First-principles data

Within DFT-r2SCAN, InGaZnO$_{4}$ (space group R3m) doped with 3.1×10²¹ cm⁻³ Sb on 25% of the Zn sites (crystal with Ga and Zn in separate layers, periodic array of neutral dopants, at the undoped r2SCAN lattice, site symmetry 1) (remark: not checked against measurements; the host is distorted throughout the cell; another form is close in energy, and other methods may prefer it) is found to have an avg. NN bond length at the Sb atom of 2.169 angstrom, a shortest distance from Sb to an atom in its first coordination shell of 2.008 angstrom, a largest distance from Sb to a nearest neighbor of 2.604 angstrom, a shift of Sb away from its nominal lattice site of 0.30 angstrom, a ⟨d$_{NN}$⟩ of the replaced atom in the pure host of 1.987 angstrom and an average linear lattice expansion if the cell were free to relax of 1.200 %.